DFT results

With DFT-HSE06, we obtain for the (11-20) surface of SnGe4SSe4 [R3m] (3.9 Å film) a calculated VBM–CBM gap of 1.58 eV.

With HISS, we obtain for CdClI [P21/m] a calculated VBM–CBM gap of 3.94 eV.

With HISS, we obtain for the (010) surface of Ni7Zn3 [C2/m] (3.6 Å film) a calculated VBM–CBM gap of 0.00 eV.

Calculations on the AlTi3Zn (001) surface [Cmcm] (thickness t = 7.8 Å) with DFT (LDA) yield a calculated VBM–CBM gap of 0.00 eV.